Ca2AgBiS4 (Fmmm) was studied in r²SCAN, where its volume equals 22.9 Å³ per atom.